Computed values

The band of the torsion of OH bonded to Ru (mixed with the torsion of OH bonded to Si; one mode per cell) at the reacting site after the step O-Ru(C5H5)* + H2O → O-Ru(OH)* + CpH (earlier: RuCp2 binds at O-H and loses Cp as CpH) on hydroxylated (101) face of α-cristobalite SiO2 with 4.9 OH nm⁻² present as single silanols (1.6 nm² surface cell) was studied in r²SCAN+rVV10 (remark: not checked against measurements; the product may have lower forms; less sure, as it couples to atoms that were held), where its infrared intensity I⊥ (per cell, field perpendicular to the surface plane) equals 3.5 km/mol.

a single Sb adatom on Ru(0001), with a quarter layer of O in hcp hollows (2×2) (before reaction with the surface) was studied in r²SCAN+rVV10 (remark: this method missed its lab check; the slab's magnetism may be an artefact), where its single-atom adsorption strength relative to the gas-phase atom (higher = more strongly bound) equals 4.13 eV.